Calculated properties

r2SCAN on HSE06 geometries predicts that interstitial N in beta-Si3N4 [P63/m] (charge 0, spin 1/2, about Cs symmetry, nucleus: N with 1 N at 1.31 Å and 2 Si at 1.70 to 1.75 Å, part of the defect, 1.31 Å from the atom with the most spin) (remark: the sign means little, as η is near 1) has a quadrupolar coupling constant C$_Q$ for nitrogen-14 of 2.93 MHz.

r2SCAN on HSE06 geometries predicts that a Cu dopant on a Ga site in wurtzite GaN (charge -1, spin 1/2, about Cs symmetry, nucleus: N with 3 Ga at 1.90 to 1.91 Å and 1 Cu at 2.05 Å, 2.05 Å from the atom with the most spin) has a quadrupolar coupling constant C$_Q$ for nitrogen-14 of -1.12 MHz and an atomic spin population (Voronoi partitioning) of 0.039 electrons.

r2SCAN on HSE06 geometries predicts that a vacancy of O next to a vacancy of O in Si2N2O [Cmc21] (charge +1, spin 1/2, about Cs symmetry, nucleus: N with 3 Si at 1.69 to 1.75 Å, 1.69 Å from the atom with the most spin, mean of 2 alike) (remark: this charge is never the stable one) has a quadrupolar coupling constant C$_Q$ for nitrogen-14 of -1.81 MHz and an atomic spin population (Voronoi partitioning) of 0.055 electrons.

r2SCAN on HSE06 geometries predicts that antisite Al on the N sublattice in wurtzite AlN (charge -1, spin 1/2, about Cs symmetry, nucleus: N with 4 Al at 1.85 to 1.93 Å, 3.33 Å from the atom with the most spin, mean of 2 alike) (remark: the sign means little, as η is near 1) has a quadrupolar coupling constant C$_Q$ for nitrogen-14 of -0.50 MHz.

r2SCAN on HSE06 geometries gives a vacancy of B in BN [F-43m] (charge -2, spin 1/2, about C3v symmetry, nucleus: N with 3 B at 1.47 to 1.48 Å, 2.77 Å from the atom with the most spin, mean of 3 alike) a quadrupolar coupling constant C$_Q$ for nitrogen-14 of -2.94 MHz and an atomic spin population (Voronoi partitioning) of 0.060 electrons.